Computed values

RPBE//rev-vdW-DF2 predicts that the reaction Mo((CH3)3CN)2Cl2* + H* → Mo((CH3)3CN)2Cl* + HCl* on Mo(110) precovered with 11.4 H per nm² (in-plane cell area 1.75 nm²) (remark: the clean surface was searched harder than the layer; only an estimate, as no saddle converged; the clean surface's cell may differ in width; the clean surface's value is doubtful) has a transition-state destabilization relative to the clean surface, both energies referenced to the gas (positive = less stable) of 1.51 eV. RPBE ΔSCF on r2SCAN+rVV10 geometries gives a C atom (bonded to H, 2 C and Ru; one of 3 alike) of intact adsorbed RuCp2 on pristine (001) facet of C54-type TiSi2 (coverage 0.64 × 10¹⁴ cm⁻²) (remark: not checked against measurements; the thin slab distorts; the surface is metastable, as it has a lower form; partly dissociated, with a bond stretched by over 18%; a bond of the surface opens) a C 1s core-level shift relative to C bonded to H, 2 C and Ru in gas-phase RuCp2 (adsorbate-free surface's work function added) of -2.17 eV. DFT-r2SCAN gives Na substituting for Si in NiSi2 in Fm-3m (rich limits from the elemental reference phases or the onset of spontaneous vacancy formation, neglecting secondary compound phases) (remark: not checked against measurements) a solution energy of Na under Ni-rich conditions, relative to bulk Na of 0.71 eV and a solution energy of Na under Si-rich conditions, relative to bulk Na of 0.88 eV. DFT-HSE06 gives substitutional Au in alpha-Ge (ground-state configuration in each charge state) (remark: the spin is unsure) an algebraically smallest eigenvalue of Pij, the elastic dipole tensor, in the -1 charge state with EF at the valence-band edge (positive if the crystal expands) of -6.3 eV, an elastic dipole tensor, middle principal component, q = -1, EF at VBM, positive if the defect expands the lattice of 5.9 eV and a maximum eigenvalue of the elastic dipole tensor Pij for q = -1 and EF = E_VBM (positive = expansive) of 5.9 eV. rev-vdW-DF2 gives the band of the O-H stretch of OH bonded to Al (the lower in wavenumber of 2 such; one mode per cell) at the reacting site before the step O-H* + HfCl4 → O-HfCl3* + HCl on amorphous Al2O3 with a surface OH density of 7.2 nm⁻² (in-plane cell area of 1.1 nm²) (remark: one small patch, and a learned potential made the glass; other bonds also changed, which the equation doesn't show) a mean length of the bonds involved in the stretch of 0.969 Å. r2SCAN with semicore states predicts that a Ga atom (bonded to 4 O at 1.82 to 1.89 Å) in amorphous mixed oxide of indium, gallium and zinc in the atomic proportions 5:1:3 (defect-free quenched configuration #6) (remark: such values missed their lab check; a learned potential made the glass) has a quadrupole interaction constant C_Q of the ⁷¹Ga nucleus of 23.2 MHz. PBEsol ΔSCF on r2SCAN+rVV10 geometries gives a surface Hf atom (bonded to 5 O and H; 0.8 Å below the adsorbate-free surface's top heavy atom; one of 2 alike) beside reacted trisilylamine (split into H8NSi3 (on Hf and O) and H (on Hf)) on bare (001) surface of monoclinic HfO2 (coverage 0.95 × 10¹⁴ cm⁻²) (remark: its lab check passed, but had no case like this; the surface is metastable, as it has a lower form; other products may be lower; less sure for a transition metal in a compound) a binding energy offset of the hafnium 4f7/2 photoemission peak from the substrate's own peak of 0.00 eV. DFT-HSE06 gives O vacancy in the vicinity of the a-SiO2/a-La2O3 interface (4.4 Å from interface 1 in a-SiO2, coordinated by 2 Si) (remark: one site in one model; includes a wider rearrangement of the stack; not converged with the cell's size; an unsure charge correction; this method missed its lab check) a +1/0 CTL referenced to the VBM of amorphous SiO2 of 4.47 eV and a trap depth below the conduction band of amorphous SiO2, +1/0 transition of 3.00 eV.